Calculated properties

Formula, Space group, Case, Method, Result
Sr2SH2, I4/mmm, -, PET-MAD-S 1.6+D3(BJ) (machine-learned potential), volume 18.5 Å³ per atom
Sn6SiO8, F-43m, -, HISS, electron effective mass 0.48 electron masses
Sc2Se2O6ClF, Pm, -, r²SCAN, static dielectric constant 8.5
B20 CoSi, P213, -1.5% uniaxial strain along [111], MACE-MPA-0 (machine-learned potential), volume 10.7 Å³ per atom